AuVS2 (P63/mmc, no. 194) by r2SCAN → maximum spin moment within an atomic sphere 0.79 Bohr magnetons
Mn2IBrCl2 (R3m) by r2SCAN+U+rVV10 → Mn–Cl nearest-neighbor distance 2.59 Å, Mn–Br nearest-neighbor distance 2.70 Å, Mn–I nearest-neighbor distance 2.86 Å
Tb7CoI12 (R-3, no. 148) by r2SCAN+rVV10 → volume 36 A^3/atom
Fe2NiZnN (Cmmm, no. 65) by r2SCAN → net spin moment 0.0 Bohr magnetons per atom